Simulation summary

cubic In5MgO8 (space group F-43m) was studied in GGA-PBEsol, where its energy of formation equals -1.71 eV/atom.
Within BLYP, orthorhombic ordered MoAs0.5P0.5 (space group Imm2) is found to have a theoretical band gap of 0.00 eV.
rhombohedral NiO (space group R-3m) was studied in r²SCAN, where its net moment equals 0.00 μB/atom.
monoclinic BiAuKRb (space group P2_1/m) was studied in rev-vdW-DF2, where its energy of formation equals -0.43 eV/atom.
B20 CoSi (space group P213) (-1.2% uniaxial strain along [110]) was studied in GFN1-xTB (tight binding), where its lowest optical phonon at the zone centre (negative if imaginary) equals 166.4 cm⁻¹.
Within r²SCAN, monoclinic Zn3Sr2BaO6 (space group C2) is found to have a theoretical band gap of 2.74 eV.
As measured, BaF2 (Fm-3m) has a formation enthalpy of -1209 kJ/mol (298 K). cubic BaF2 (started as fluorite) was studied in r²SCAN, where its energy of formation equals -4.18 eV/atom.
CdCN2 (space group R-3m) was studied in GW (G0W0 from HSE06), where its theoretical band gap equals 4.24 eV.
Within HSE, YLuB2 (space group P-1) is found to have a density of states within about 0.4 eV of the Fermi level of 0.472 states/eV per atom, a highest zone-centre vibration of the computed cell of 916.5 cm⁻¹ and an energy of mixing from YB and LuB in the Cmcm structure of 1.902 meV/atom.
rhombohedral BiYb2Te (space group R-3m) was studied in GGA-PBEsol, where its theoretical band gap equals 0.00 eV.
Within SCAN+rVV10, TaPdGe (space group P-6m2) (remark: doubtful) is found to have a mean Fermi velocity of 3.316 10⁵ m/s.
Within SOGGA, LuScTe (space group P4/nmm) is found to have a volume of 22.9 Å³/atom.
rhombohedral Ag3Cs3As2 (space group R-3m) was studied in LDA, where its volume equals 30.3 Å³/atom.
Within r²SCAN, trigonal Al3AsSb2 (space group P3m1) (at 0.5 GPa) is found to have a volume of 27.0 Å³/atom.
Within r²SCAN, tetragonal PtSiP2 (space group P-4m2) (on the lattice of NiSiP2) is found to have a density of states within about 0.2 eV of the Fermi level of 0.265 states/eV per atom, a mean Fermi velocity of 6.333 10⁵ m/s, a Drude plasma energy (mean over directions) of 4.382 eV, a Drude plasma energy (in the basal plane) of 4.728 eV, a Drude plasma energy (along c) of 3.592 eV and a resistivity times mean free path, ρλ (mean over directions) of 18.42 10⁻¹⁶ Ω m².
ZrCr5Ga2 (space group P-4m2) was studied in MACE-MPA-0 (machine-learned potential), where its lowest optical phonon at the zone centre (negative if imaginary) equals 114.2 cm⁻¹.
Ra2SeF2 (space group I4/mmm) was studied in GGA-PBEsol, where its shear modulus (Hill average) equals 18.99 GPa, its Young's modulus (Hill average) equals 49.81 GPa, its elastic constant C11 equals 82.81 GPa, its elastic constant C12 equals 19.29 GPa and its elastic constant C13 equals 28.11 GPa.
SrAg2GaGe (space group I4mm) was studied in r²SCAN, where its energy of formation equals -0.36 eV/atom.
Within WC, cubic YLiK2I6 (space group Fm-3m) is found to have a theoretical band gap of 2.82 eV.
Within GGA-PBEsol, W2SiGe (space group Pmmm) is found to have a Poisson's ratio (Hill average) of 0.349, a longitudinal speed of sound in a polycrystal of 4.939 km/s, a transverse speed of sound in a polycrystal of 2.381 km/s and an elastic Debye temperature of 324.4 K.
trigonal Ag2BaSe2 (space group P-3m1) was studied in vdW-DF2, where its volume equals 30.0 Å³/atom.
Within PBEsol+U, tetragonal AlNi2AgO4 (space group I-42m) (+1.2% biaxial strain in the (110) plane) is found to have a largest spin moment on one atom of 1.637 μB.
Within PET-OMat-S (machine-learned potential), antiperovskite ZnNi3C is found to have a highest zone-centre vibration of the computed cell of 719.8 cm⁻¹.
Within GGA-PBEsol, monoclinic Be2CdRbCsO4 (space group Cm) (remark: without LO-TO splitting) is found to have a top optical phonon of 841 cm-1.